DFT results

BiSbSeTe₂, nanosheet by HSEsol => ionization potential 5.59 eV
Y₂ScN₃ (yttrium scandium nitride) [P3̄m1], (112̄0) slab, thickness t = 5.0 Å by HSE06 => ionization potential 3.17 eV